Simulation summary

| Compound | Symmetry | System | Theory | Remark | Result |
|---|---|---|---|---|---|
| orthorhombic CdZn7Se2Te6 | Pmm2 | under biaxial strain of +1.6% in the (010) plane | DFT-PBEsol | doubtful | mean high-frequency relative permittivity 8.952; n_avg (long-wavelength limit, mean over directions) 2.992 |
| tetragonal TiNiGe | P4/nmm | - | PET-OMat-S (machine-learned potential) | - | arithmetic mean of the Voigt and Reuss shear moduli 68.02 GPa; isotropic Young's modulus in the Voigt–Reuss–Hill (VRH) scheme 176.6 GPa; stiffness matrix element C11 197.5 GPa; stiffness matrix element C12 102.8 GPa; stiffness matrix element C13 117.2 GPa; stiffness matrix element C33 258.6 GPa |
| hexagonal Nb2W3C2N3 | P-6m2 | - | SCAN | - | formation energy -0.50 eV per atom |
| orthorhombic Ru2CuAl | Pmmm | - | LAK | - | volume per atom 13.5 Å^3/atom |
| NbIr3 | Pm-3m | +1% uniaxial strain along [110] | DFT-HSE06 | - | calculated E_gap 0.00 eV |
| tetragonal ScTi2PdN | I4/mcm | - | DFT-PBEsol | - | stiffness matrix element C33 262.6 GPa; stiffness matrix element C44 74.57 GPa; Poisson's ratio (Voigt–Reuss–Hill average) 0.293; longitudinal wave speed cL in a polycrystal 6.830 km/s; S-wave velocity of the polycrystalline material 3.696 km/s; elastic Debye temperature θD 507.5 K |
| tetragonal BaAu2Ga2 | I4/mmm | under uniaxial strain of +0.75% in the [001] direction | DFT-r2SCAN | - | density of electronic states g(E) within roughly 0.2 eV on either side of the Fermi level 0.530 states/eV per atom; E_strained − E_unstrained 0.190 meV per atom; σ (uniaxial, tension positive) 0.303 GPa |
| tetragonal MgAu2Al | P4/mmm | - | DFT-r2SCAN | - | density of electronic states g(E) within roughly 0.2 eV on either side of the Fermi level 0.245 states/eV per atom; mean Fermi speed 12.90 10⁵ m/s |
| CaNiSiGe2 | I4mm | - | DFT-PBEsol | - | lowest optical-branch frequency at the BZ center (negative for an imaginary mode) 129.0 cm^-1; ρph(300 K) in the ab plane 15.21 uOhm cm; 300 K lattice-scattering resistivity along c 21.92 uOhm cm; e-ph coupling constant 0.411; electron mean free path at 300 K 9.189 nm |
| monoclinic LaYPd2O5 | Pm | - | DFT-PBEsol | - | arithmetic mean of the Voigt and Reuss shear moduli 52.19 GPa; isotropic Young's modulus in the Voigt–Reuss–Hill (VRH) scheme 140.1 GPa; maximum zone-centre phonon frequency ω_max of the modelled cell 598.2 cm^-1; La2Pd2O5–Y2Pd2O5 mixing energy (P42/m endmembers as reference) 7.618 meV per atom; Poisson's ratio (Voigt–Reuss–Hill average) 0.342; longitudinal wave speed cL in a polycrystal 5.413 km/s |
| ZrMo2N3 | R32 | - | DFT-PBEsol | - | intrinsic resistivity at 300 K 48.5 uOhm cm |
| orthorhombic ZrVC | Cmmm | - | DFT-PBEsol | - | lowest optical-branch frequency at the BZ center (negative for an imaginary mode) -72.64 cm^-1 |
| rhombohedral Pb2CdSn2S5 | R-3m | - | DFT-r2SCAN | - | volume per atom 24.5 Å^3/atom |
| Ta2P3 | P-6m2 | - | DFT-PBEsol | - | ρλ figure of merit for basal-plane transport 19.37 10⁻¹⁶ Ω m²; Poisson's ratio (Voigt–Reuss–Hill average) 0.274; longitudinal wave speed cL in a polycrystal 5.480 km/s; S-wave velocity of the polycrystalline material 3.059 km/s; elastic Debye temperature θD 399.1 K |
| tetragonal cesium azide (CsN3) | P4/mmm | - | HSE06@PBE | - | calculated E_gap 4.90 eV |
| Mg3ZrAg4 | P4/mmm | - | DFT-PBEsol | - | intrinsic resistivity at 300 K 25.6 uOhm cm |